First-principles data

- orthorhombic YCrO3, ε_biax = +1% in the (100) plane: DFT (PBE) (remark: not the ground state) calculated Eg 1.21 eV